Simulation summary

Task: estimate the PBEsol on HSE06 geometries result for Ag on In's site in bixbyite In2O3 [Ia-3] (charge +1, spin 1/2, on the In site with 6 O at a mean 2.18 Å, about Ci symmetry, nucleus: In with 6 O at 2.11 to 2.22 Å, 3.84 Å from the atom with the most spin, mean of 2 alike) (remark: the isotropic part lacks core polarization).
Answer: isotropic part of the ¹¹⁵In hyperfine interaction -5.86 MHz and axial component of the ¹¹⁵In hyperfine tensor, (A∥ − a_iso)/2 0.75 MHz